We ran LAK on r2SCAN geometries on a Zn atom (bonded to 4 O at 1.94 to 2.08 Å) in amorphous form of InGaZnO₄ (defect-free, melt-quenched sample 3) (remark: such values missed their lab check; a learned potential made the glass) and found that its ⁶⁷Zn C_Q is 14.9 MHz.